Computed values

A Ga atom (bonded to 4 O; 3.50 Å from the defect) at an O vacancy (charge +2; the missing O was bonded to 2 In and 1 Zn; nearest metals Zn at 2.0 Å, In at 2.0 Å, In at 2.6 Å, Ga at 3.1 Å and Ga at 3.2 Å) in amorphous InGaZnO4 (cooled at 270 K/ps) was studied in r²SCAN (remark: such values missed their lab check; a learned potential made the glass), where its quadrupole coupling C_Q of ⁷¹Ga equals 19.9 MHz and its field-gradient asymmetry η equals 0.57.
Within r²SCAN, a Ga atom (bonded to 4 O; to 5 O without the defect; 2.41 Å from the defect) at an O vacancy (charge 0; the missing O was bonded to 2 In and 2 Ga; nearest metals In at 2.1 Å, In at 2.1 Å, Ga at 2.1 Å, Ga at 2.4 Å and In at 3.5 Å) in amorphous In-Ga-Zn-O (In:Ga:Zn = 3:2:1) (remark: such values missed their lab check; a learned potential made the glass) is found to have a quadrupole coupling C_Q of ⁷¹Ga of 27.8 MHz and a field-gradient asymmetry η of 0.35.
A Ga atom (bonded to 3 O and 1 H; to 4 O without the defect; 1.66 Å from the defect) at an O vacancy holding one H (charge +1; as H on metal; the missing O was bonded to 1 In and 2 Ga; nearest metals Ga at 1.7 Å, Ga at 1.9 Å, In at 2.2 Å, Ga at 3.4 Å and In at 3.4 Å) in amorphous In-Ga-Zn-O (In:Ga:Zn = 1:4:1) was studied in r²SCAN (remark: such values missed their lab check; a learned potential made the glass), where its quadrupole coupling C_Q of ⁷¹Ga equals -26.7 MHz and its field-gradient asymmetry η equals 0.64.
A Ga atom (bonded to 4 O at 1.81 to 1.88 Å) (the lower in coupling of 2 such) in amorphous In-Ga mixed oxide with a molar In-to-Ga ratio of 2:1 (quenched, defect-free, sample ID 1) was studied in HSE06 on r2SCAN geometries (remark: such values missed their lab check; a learned potential made the glass), where its quadrupole coupling C_Q of ⁷¹Ga equals 17.4 MHz.
Within HSE06 on r2SCAN geometries, a Ga atom (neighbours O at 1.80, 1.82 and 1.87 Å; H at 1.69 Å; nearest metal Zn at 3.08 Å; 1.69 Å from the defect) at an O vacancy holding two H (charge +2; as one H on metal and a hydroxyl; the missing O was bonded to 2 Ga and 1 Zn; nearest metals Ga at 1.8 Å, Ga at 1.9 Å, Zn at 2.3 Å, Zn at 2.7 Å and Zn at 3.6 Å) in amorphous Ga-Zn mixed oxide with a molar Ga-to-Zn ratio of 1:2 (remark: such values missed their lab check; a learned potential made the glass) is found to have a quadrupole coupling C_Q of ⁷¹Ga of 20.6 MHz and a field-gradient asymmetry η of 0.63.
Within LAK on r2SCAN geometries, a Ga atom (bonded to 4 O; 3.85 Å from the defect) at an O vacancy holding two H (charge +2; as one H on metal and a hydroxyl; the missing O was bonded to 1 Ga and 3 Zn; nearest metals Ga at 1.8 Å, Zn at 2.1 Å, Zn at 2.3 Å, Zn at 2.8 Å and Zn at 3.3 Å) in amorphous In-Ga-Zn-O (In:Ga:Zn = 1:3:6) (remark: such values missed their lab check; a learned potential made the glass; the structure isn't a minimum in HSE06) is found to have a quadrupole coupling C_Q of ⁷¹Ga of 16.7 MHz.
A Ga atom (bonded to 4 O; 2.71 Å from the defect) at interstitial H (charge +1; as a hydroxyl; nearest metals Ga at 2.4 Å, Ga at 2.4 Å, Ga at 2.7 Å, Ga at 2.8 Å and Ga at 3.0 Å) in amorphous In-Ga mixed oxide with a molar In-to-Ga ratio of 1:2 was studied in HSE06 on r2SCAN geometries (remark: such values missed their lab check; a learned potential made the glass; includes a lasting rearrangement of the glass), where its quadrupole coupling C_Q of ⁷¹Ga equals -12.7 MHz.
A Ga atom (bonded to 4 O; 3.00 Å from the defect) at an O vacancy holding two H (charge 0; as two H on metals; the missing O was bonded to 1 In and 2 Ga; nearest metals Ga at 1.8 Å, In at 2.1 Å, Ga at 2.9 Å, Ga at 3.0 Å and Ga at 3.3 Å) in amorphous In-Ga oxide (In:Ga = 1:1) was studied in r²SCAN (remark: such values missed their lab check; a learned potential made the glass; includes a lasting rearrangement of the glass; the sign means little, as η is near 1), where its quadrupole coupling C_Q of ⁷¹Ga equals 10.1 MHz and its field-gradient asymmetry η equals 0.93.
A Ga atom (bonded to 4 O; to 5 O without the defect; 2.51 Å from the defect) at an O vacancy (charge +2; the missing O was bonded to 2 In, 1 Ga and 1 Zn; nearest metals Zn at 2.1 Å, In at 2.4 Å, Ga at 2.5 Å, In at 2.7 Å and Zn at 3.3 Å) in amorphous In-Ga-Zn-O (In:Ga:Zn = 3:1:1) was studied in r²SCAN (remark: such values missed their lab check; a learned potential made the glass; includes a lasting rearrangement of the glass), where its quadrupole coupling C_Q of ⁷¹Ga equals 16.3 MHz and its field-gradient asymmetry η equals 0.33.
Within r²SCAN, a Ga atom (bonded to 4 O; 3.82 Å from the defect) at an O vacancy holding one H (charge +1; as H on metal; the missing O was bonded to 4 Ga; nearest metals Ga at 1.8 Å, Ga at 2.1 Å, Ga at 2.2 Å, Ga at 2.3 Å and Ga at 3.4 Å) in amorphous Ga2O3 (remark: such values missed their lab check; a learned potential made the glass) is found to have a quadrupole coupling C_Q of ⁷¹Ga of 23.8 MHz and a field-gradient asymmetry η of 0.76.
A Ga atom (bonded to 4 O; 3.66 Å from the defect) at interstitial H (charge -1; as H on metal; nearest metals Ga at 1.5 Å, Ga at 2.5 Å, In at 2.5 Å, Ga at 3.0 Å and Ga at 3.2 Å) in amorphous In-Ga mixed oxide with a molar In-to-Ga ratio of 1:5 was studied in LAK on r2SCAN geometries (remark: such values missed their lab check; a learned potential made the glass; usually not the lowest form at this charge; includes a lasting rearrangement of the glass), where its quadrupole coupling C_Q of ⁷¹Ga equals -19.3 MHz.
Within HSE06 on r2SCAN geometries, a Ga atom (bonded to 4 O; 3.02 Å from the defect) at an O vacancy (charge +2; the missing O was bonded to 1 In, 1 Ga and 2 Zn; nearest metals In at 2.4 Å, Zn at 2.5 Å, Zn at 2.8 Å, Ga at 3.0 Å and Ga at 3.3 Å) in amorphous In-Ga-Zn-O (In:Ga:Zn = 1:3:2) (remark: such values missed their lab check; a learned potential made the glass) is found to have a quadrupole coupling C_Q of ⁷¹Ga of 23.1 MHz.
A Ga atom (bonded to 4 O; 3.19 Å from the defect) at an O vacancy (charge 0; the missing O was bonded to 1 In, 2 Ga and 1 Zn; nearest metals Ga at 1.6 Å, In at 1.6 Å, Zn at 1.9 Å, Ga at 3.2 Å and Ga at 3.2 Å) in amorphous In-Ga-Zn-O (In:Ga:Zn = 1:2:1) was studied in LAK on r2SCAN geometries (remark: such values missed their lab check; a learned potential made the glass; includes a lasting rearrangement of the glass), where its quadrupole coupling C_Q of ⁷¹Ga equals 20.1 MHz.
A Ga atom (bonded to 4 O at 1.80 to 1.88 Å) in amorphous Ga-Zn mixed oxide with a molar Ga-to-Zn ratio of 2:1 (quenched, defect-free, sample ID 1) was studied in r²SCAN (remark: such values missed their lab check; a learned potential made the glass), where its quadrupole coupling C_Q of ⁷¹Ga equals 15.0 MHz and its field-gradient asymmetry η equals 0.48.
Within r²SCAN, a Ga atom (bonded to 4 O; 3.07 Å from the defect) at an O vacancy holding one H (charge +1; as H on metal; the missing O was bonded to 2 In and 2 Zn; nearest metals Zn at 1.9 Å, In at 2.1 Å, In at 2.9 Å, Zn at 3.1 Å and Ga at 3.1 Å) in amorphous In-Ga-Zn-O (In:Ga:Zn = 3:1:2) (remark: such values missed their lab check; a learned potential made the glass) is found to have a quadrupole coupling C_Q of ⁷¹Ga of 15.6 MHz and a field-gradient asymmetry η of 0.86.
A Ga atom (bonded to 5 O; 2.47 Å from the defect) at an O vacancy holding two H (charge +2; as one H on metal and a hydroxyl; the missing O was bonded to 3 In and 1 Zn; nearest metals In at 1.9 Å, In at 2.3 Å, Zn at 2.6 Å, In at 2.8 Å and In at 3.4 Å) in amorphous In-Ga-Zn-O (In:Ga:Zn = 10:1:1) was studied in r²SCAN (remark: such values missed their lab check; a learned potential made the glass), where its quadrupole coupling C_Q of ⁷¹Ga equals -14.1 MHz and its field-gradient asymmetry η equals 0.80.